Compound  Symmetry  Case  Theory  Remark  ⁶⁹Ga isotropic hyperfine coupling [MHz]  ⁶⁹Ga anisotropic hyperfine parameter b (A∥ = a + 2b) [MHz]
wurtzite GaN  P63mc  Li on Ga's site next to a vacancy of N, charge 0, spin 1/2, about Cs symmetry, nucleus: Ga with 4 N at 1.93 to 1.99 Å, 5.27 Å from the atom with the most spin, mean of 2 alike  PBEsol on HSE06 geometries  this charge is never the stable one; rough, as it's sensitive to the k-mesh; the isotropic part lacks core polarization  34.5  1.91